Q: What does optB88-vdW//rev-vdW-DF2 give for CH2CHCHO* + O* → CH2CHCO* + OH* on Ru(0001) (remark: the same calculation in rev-vdW-DF2 missed its lab check)?
A: The transition-state energy relative to the separately adsorbed reactants is 1.56 eV.

Task: estimate the r²SCAN+rVV10//rev-vdW-DF2 result for CH2CH* + O* → C2H2* + OH* on Mo(321) (remark: the same calculation in rev-vdW-DF2 missed its lab check).
Answer: transition-state energy relative to the separately adsorbed reactants 1.39 eV